DFT results

| Formula | Symmetry | Method | Mixing energy relative to V2GaC and V2GaB in the R3m structure [meV per atom] |
|---|---|---|---|
| V4Ga2BC | Pm | RPA@r2SCAN | -12.04 |